DFT results

At the PBEsol level, Ba2CaSnSe2S2 (P2/m) shows a highest zone-center phonon frequency of the computed cell of 207.8 cm⁻¹.
According to r²SCAN, In2O3 (C2/m) has a highest zone-center phonon frequency of the computed cell of 643.6 cm⁻¹.
At the HSE06 level, Ba4Zn2As3P (Cm) shows a highest zone-center phonon frequency of the computed cell of 247.6 cm⁻¹ and a formation energy referenced to the Ibam phases of Ba₂ZnAs₂ and Ba₂ZnP₂ of 1.767 meV atom⁻¹.
According to PBEsol, KAgO2 (Cmcm) has a highest zone-center phonon frequency of the computed cell of 589.2 cm⁻¹.
According to HSE06+D3, H₃OCl (R3m) has a highest zone-center phonon frequency of the computed cell of 3097 cm⁻¹.
According to MACE-MPA-0 (machine-learned potential), titanium(IV) carbide (TiC) (I4/mmm) has a highest zone-center phonon frequency of the computed cell of 595.4 cm⁻¹.
According to r²SCAN, BeInAlSeS3 (P1) has a highest zone-center phonon frequency of the computed cell of 523.4 cm⁻¹ and a formation energy referenced to the I-4 phases of BeInAlSe₄ and BeInAlS₄ of 3.813 meV atom⁻¹.
According to HISS, Mg₃STe₂ (Imm2) has a highest zone-center phonon frequency of the computed cell of 330.3 cm⁻¹.
At the r²SCAN level, CoGa₂Se₄ (I-42m) ((001) plane strained biaxially by -0.75%) shows a highest zone-center phonon frequency of the computed cell of 291.7 cm⁻¹, a maximum local spin moment of 2.382 Bohr magnetons, a strain energy per atom of 0.700 meV atom⁻¹ and an average in-plane normal stress (+ tensile, − compressive) of -0.635 GPa.
According to PBEsol, ordered AgCdI₂.₅Cl₀.₅ (Cm) has a highest zone-center phonon frequency of the computed cell of 178.2 cm⁻¹.
According to r²SCAN, lithium zinc phosphide (LiZnP) (Cmc2₁) has a highest zone-center phonon frequency of the computed cell of 363.8 cm⁻¹.
At the PBEsol level, B₄As₃P (Cm) shows a highest zone-center phonon frequency of the computed cell of 737.5 cm⁻¹ and a formation energy referenced to the P63mc phases of BP and BAs of 11.90 meV atom⁻¹.
According to PET-MAD-S 1.6 (machine-learned potential), hafnium dioxide (HfO₂) (Pa-3) (lattice parameters set to PtO₂ values) has a highest zone-center phonon frequency of the computed cell of 833.4 cm⁻¹.
At the r²SCAN level, Cu₄SeO (P-43m) shows a highest zone-center phonon frequency of the computed cell of 598.9 cm⁻¹.
According to r²SCAN, Zn₂SeSF₂ (P1) has a highest zone-center phonon frequency of the computed cell of 517.1 cm⁻¹ and a formation energy referenced to the C2 phases of ZnSeF and ZnSF of 2.833 meV atom⁻¹.
At the PET-MAD-S 1.6 (machine-learned potential) level, TiGe (P2₁/m) shows a highest zone-center phonon frequency of the computed cell of 303.4 cm⁻¹.